Simulation summary

Task: estimate the r2SCAN meta-GGA result for LaPd6Te2 (I4mm, #107).
Answer: Im ε_inter at ħω = 0.5 eV 58, Im ε_inter at ħω = 0.75 eV 28, Im ε_inter at ħω = 1 eV 18, Im ε_inter at ħω = 1.25 eV 21, Im ε_inter at ħω = 1.5 eV 22 and Im ε_inter at ħω = 2 eV 15

Task: estimate the r2SCAN meta-GGA result for Hf2PtP2 (P63/mmc, #194).
Answer: unscreened Drude ħω_p 2.83 eV, smallest principal Drude plasma energy ħω_p 2.64 eV, energy of the lowest plasmon mode 19.70 eV, opaque-surface solar absorptance α_sol 47 %, T_lum (film thickness 10 nm) 23 % and width of the hyperbolic region 0.00 eV

Task: estimate the r2SCAN meta-GGA result for Rh2RuIrSe8 (P2/m, #10).
Answer: plasma energy ħω_p 3.14 eV, rms band velocity at the Fermi level 3.26 ×10⁵ m/s, bulk resistivity × electron mean free path 17.5 ×10⁻¹⁶ Ω m², lowest plasma frequency ω_p 2.98 eV, highest plasma frequency ω_p in any direction 3.29 eV and best-axis ρλ 15.2 ×10⁻¹⁶ Ω m²

Q: What does r2SCAN meta-GGA give for BaTa(BF4)F6 (P2/c, #13)?
A: The computed smallest direct gap is 6.66 eV and the computed band gap with SOC is 6.55 eV.

Q: What does r2SCAN meta-GGA give for V2MoPt (P4/mmm)?
A: The principal EFG component V_zz at the V site is 0.97 ×10²¹ V/m², the η of the EFG at V is 0.00, the abs(C_Q) for V is 1.22 MHz, the V NQR frequency ν_NQR (highest line) is 0.261 MHz, the principal EFG component V_zz at the Mo site is 6.10 ×10²¹ V/m² and the η of the EFG at Mo is 0.00.

Task: estimate the r2SCAN+rVV10 result for CsAuSe (Cmcm, #63).
Answer: single-crystal elastic constant C11 43.5 GPa, single-crystal elastic constant C12 1.5 GPa, single-crystal elastic constant C13 -0.4 GPa, single-crystal elastic constant C22 42.0 GPa, single-crystal elastic constant C23 22.0 GPa and single-crystal elastic constant C33 29.9 GPa

Task: estimate the r2SCAN meta-GGA result for Ra3CaPb2O6 (P-3m1, #164).
Answer: computed smallest direct gap 2.88 eV and computed band gap with SOC 2.59 eV

Task: estimate the r2SCAN meta-GGA result for ScHf2Cu4Si4 (Immm, #71).
Answer: mean interband ε″ (800–2500 nm) 23

Q: What does r2SCAN+rVV10 shifted to the HSE06 gap give for TaNbSe4 (P-6m2, #187)?
A: The refractive index n (λ → ∞) is 4.72, the electronic part of the relative permittivity (ε_el) is 22.3, the refractive index at 589 nm is 2.94, the double refraction at long wavelengths is 1.382, the double refraction for 589 nm light is 0.681 and the photon energy at which the direct absorption coefficient reaches 1 μm⁻¹ is 0.55 eV.

Q: What does r2SCAN meta-GGA give for SrNi2Si (Pmmn, #59)?
A: The V/N is 18.3 Å^3/atom.

Task: estimate the r2SCAN meta-GGA result for Ba2Au3Al5 (Ibam, #72).
Answer: single-crystal elastic constant C44 45.2 GPa, single-crystal elastic constant C55 33.8 GPa and single-crystal elastic constant C66 41.1 GPa

Task: estimate the r2SCAN meta-GGA result for SrCuAl2 (R3m, #160).
Answer: V/N 22.9 Å^3/atom

Q: What does r2SCAN meta-GGA give for Y2VRu3 (P63/mmc) (remark: metallic, and in good metals electrons carry most of the heat)?
A: The electronic part of the thermal conductivity at 300 K derived from the electrical resistivity via the W–F law is 7.3 W/(m K), the B/G ratio is 4.66, the longitudinal acoustic velocity is 4.87 km s⁻¹, the transverse sound velocity is 1.99 km s⁻¹, the Debye velocity is 2.25 km s⁻¹, the Debye temperature T_D is 258 K and the minimum lattice thermal conductivity is 0.73 W/(m K).

Task: estimate the r2SCAN+U+rVV10 shifted to the HSE06 gap result for Cs2Ag2MnCl6 (C2/m, #12).
Answer: refractive index n (λ → ∞) 1.80, electronic part of the relative permittivity (ε_el) 3.25, refractive index at 589 nm 1.84, double refraction at long wavelengths 0.055, double refraction for 589 nm light 0.059 and ν_d 28

Task: estimate the r2SCAN+rVV10 shifted to the HSE06 gap result for γ-chlorpropamide (C10H13ClN2O3S).
Answer: photon energy at which the direct absorption coefficient reaches 1 μm⁻¹ 4.94 eV, computed energy difference ΔE (absorption onset minus band gap) 0.17 eV, photon energy at which the direct absorption coefficient reaches 10 μm⁻¹ 4.98 eV, α_dir(589 nm) 0.00 per μm and ideal PCE at 0.5 μm absorber thickness (direct transitions only) 0.0 %

Q: What does r2SCAN meta-GGA give for Zr3Zn (Pmma, #51)?
A: The mean Bader basin volume V_Bader of Zr is 20.6 Å3 and the mean Bader basin volume V_Bader of Zn is 21.6 Å3.

Q: What does r2SCAN shifted to the HSE06 gap give for AlRhNpO6 (P42nm)?
A: The computed energy difference ΔE (absorption onset minus band gap) is 0.16 eV, the photon energy at which the direct absorption coefficient reaches 10 μm⁻¹ is 3.02 eV, the α_dir(589 nm) is 0.00 per μm and the ideal PCE at 0.5 μm absorber thickness (direct transitions only) is 12.1 %.

Task: estimate the r2SCAN shifted to the HSE06 gap result for post-perovskite CaPtO3.
Answer: n_a(589 nm) 2.57, refractive index at 589 nm for light polarized along b 2.35 and refractive index n_c at 589 nm 2.54

Q: What does r2SCAN+U give for AlTiO3 (P1, #1)?
A: The single-crystal elastic constant C44 is 102 GPa, the single-crystal elastic constant C55 is 121 GPa, the single-crystal elastic constant C66 is 123 GPa, the single-crystal elastic constant C14 is -1.7 GPa, the single-crystal elastic constant C15 is 22.9 GPa and the single-crystal elastic constant C16 is -10.1 GPa.

Q: What does r2SCAN meta-GGA give for LaAgAuAl2 (I-4m2, #119)?
A: The single-crystal elastic constant C11 is 140 GPa, the single-crystal elastic constant C12 is 48.2 GPa, the single-crystal elastic constant C13 is 75.7 GPa, the single-crystal elastic constant C33 is 128 GPa, the single-crystal elastic constant C44 is 39.7 GPa and the single-crystal elastic constant C66 is 29.1 GPa.

Task: estimate the r2SCAN with spin–orbit coupling result for RbKBeI4 (P21/m).
Answer: valence-band spin splitting 0.00 meV, valence-band spin-splitting coefficient α 0.00 eV Å, conduction band spin-splitting energy 0.00 meV and conduction-band spin-splitting coefficient α 0.00 eV Å

Task: estimate the r2SCAN meta-GGA result for Ca2AuZn2 (C2/m, #12).
Answer: L* value 84, color coordinate a* 3, CIELAB yellow-blue coordinate b* 5 and C*_ab 6

Q: What does r2SCAN meta-GGA give for ErRu2Ge2 (I4/mmm, #139)?
A: The E_f is -0.69 eV atom⁻¹.

Task: estimate the r2SCAN meta-GGA result for WCr2 (Fd-3m, #227).
Answer: elastic shear modulus 77.1 GPa, modulus of elasticity in tension 213 GPa, ν 0.38, density 12.4 g cm⁻³, bulk modulus (K) 296 GPa and universal anisotropy index A^U 2.5